CsRbHg2F8 in #82 by r²SCAN => theoretical band gap Eg 0.8 eV